DFT results

[r2SCAN] ZrLa2SrO6 [R-3, No. 148]: crystal density = 5.723 g/cm³, average distance from each atom to its closest neighbor = 2.197 Å, a-axis lattice constant = 6.144 Å, unit cell dimension c = 14.72 Å, average of the 6 shortest interatomic distances from the Zr site = 2.111 Å
[r2SCAN] Be2Cd2S3Se [R3m, No. 160]: crystal density = 4.259 g/cm³, average distance from each atom to its closest neighbor = 2.287 Å, a-axis lattice constant = 3.819 Å, unit cell dimension c = 38.70 Å, average of the 4 shortest interatomic distances from the Be site = 2.262 Å
[r2SCAN] ZnCo2V [P4/mmm, No. 123]: crystal density = 8.479 g/cm³, average distance from each atom to its closest neighbor = 2.441 Å, a-axis lattice constant = 2.888 Å, unit cell dimension c = 5.501 Å, average of the 12 shortest interatomic distances from the Co site = 2.580 Å
[r2SCAN] PdTe3Se2 [P2/m, No. 10]: crystal density = 6.519 g/cm³, average distance from each atom to its closest neighbor = 2.662 Å, a-axis lattice constant = 5.164 Å, unit cell dimension b = 4.035 Å, unit cell dimension c = 7.932 Å, β angle of the conventional unit cell = 94.02 °
[r2SCAN] PbIn2CdO6 [R3, No. 146]: crystal density = 8.045 g/cm³, average distance from each atom to its closest neighbor = 2.147 Å, a-axis lattice constant = 5.598 Å, unit cell dimension c = 14.72 Å, average of the 3 shortest interatomic distances from the In site = 2.137 Å
[rVV10] PtZr2S2Se4 [P3m1, No. 156]: crystal density = 5.906 g/cm³, average distance from each atom to its closest neighbor = 2.615 Å, a-axis lattice constant = 3.756 Å, unit cell dimension c = 17.43 Å, average of the 6 shortest interatomic distances from the Zr site = 2.685 Å
[r2SCAN] BeZn3Se4 [P-43m]: crystal density = 5.088 g/cm³, average distance from each atom to its closest neighbor = 2.337 Å, a-axis lattice constant = 5.540 Å, mean interatomic distance between zinc and its 4 nearest neighbouring atoms = 2.444 Å, mean interatomic distance between beryllium and its 4 nearest neighbouring atoms = 2.272 Å
[r2SCAN] ZrGa7 [Fm-3m]: crystal density = 6.839 g/cm³, average distance from each atom to its closest neighbor = 2.919 Å, a-axis lattice constant = 8.255 Å, average of the 12 shortest interatomic distances from the Ga site = 2.919 Å